β-Si₃N₄(0001) slab with 6.0 NH₂ and 6.0 NH surface sites per nm², reaction N-Zr(NEtMe)3* + NH3 + NH3 → N-Zr(NH2)(NEtMe)2* + HNEtMe + NH3 (co-reactant's ligand exchange; following N-H* + Zr(NEtMe)4 → N-Zr(NEtMe)3* + HNEtMe; the grafted Zr is bonded to one NH and one NH2 of the surface), simulation box cross-sectional area: 1.50 nm2
functional: r2SCAN+rVV10
remark: includes a rearrangement of the surface
zero-point correction to the co-adsorption energy of both molecules before reaction: 0.18 eV

(101)-oriented alpha-cristobalite SiO₂ with a silanol number of 4.9 OH/nm2 (all single silanols), reaction O-Zr(NEtMe)3* + H2O + H2O → O-Zr(NEtMe)2(OH)* + HNEtMe + H2O (co-reactant's ligand exchange; following O-H* + Zr(NEtMe)4 → O-Zr(NEtMe)3* + HNEtMe; the grafted Zr is bonded to one O and one OH of the surface), simulation box cross-sectional area: 1.63 nm2
functional: r2SCAN+rVV10
zero-point correction to the co-adsorption energy of both molecules before reaction: 0.22 eV